Simulation summary

1. ordered Y₃Sc₀.₅Ga₀.₅N₄ (P2/m, no. 10), +3% (001) biaxial strain, out-of-plane dimension fixed: r2SCAN meta-GGA CBM effective mass 0.27 m_e
2. ordered Ga₀.₇₅Al₀.₂₅N (P3m1, no. 156), uniaxial strain ∥ [0001]: +0.8%: GLLB-SC CBM effective mass 0.22 m_e
3. WO3 (Pbcn), at 12 GPa: DFT (PBEsol) (remark: doubtful: the result may have an error that comes from the set-up or the analysis) CBM effective mass 0.40 m_e [measured: WO3 (P21/c) at ambient pressure: electron mass 0.9 m_e (298 K, approximate value)]
4. ordered Sn₀.₇₅Si₀.₂₅SSe (P2/m, no. 10), +1.5% (100) biaxial strain, out-of-plane dimension fixed: mBJ CBM effective mass 0.48 m_e
5. XeBr2 (I4/mmm): rVV10 (remark: doubtful) CBM effective mass 0.51 m_e
6. strontium oxide SrO₂ (Pnma, no. 62), under 10 GPa: rMS-RPBEl CBM effective mass 1.25 m_e
7. Li8SnGeO8 (Amm2): DFT (PBEsol) CBM effective mass 0.58 m_e
8. CaCu₂SiS₃Se (Cm, no. 8): r2SCAN meta-GGA CBM effective mass 0.38 m_e
9. Au₂AsPS₈ (P4̄, no. 81): TM CBM effective mass 1.29 m_e
10. magnesium cadmium zinc telluride MgCd₂Zn₃Te₆ (P3m1, no. 156): r2SCAN+D3(BJ) CBM effective mass 0.12 m_e
11. MgCN₂ (R3̄m, no. 166), -1% (112̄0) biaxial strain: DFT-LDA (remark: doubtful) CBM effective mass 0.93 m_e
12. C₁₀H₄N₄S₄ (P2₁/c, no. 14), under 6 GPa: r2SCAN+rVV10 CBM effective mass 2.03 m_e
13. CH₄N₂S (P2₁/c, no. 14), under 8 GPa: HISS CBM effective mass 0.91 m_e
14. C₅H₈Te₃ (C2/c, no. 15): DFT-LDA CBM effective mass 0.97 m_e
15. magnesium mercury zinc sulfide Mg₃HgZn₂S₆ (Cm, no. 8): BLYP+D3(BJ) CBM effective mass 0.22 m_e
16. lead zirconium oxide PbZrO₃ (R3̄c, no. 167): revTPSS CBM effective mass 0.40 m_e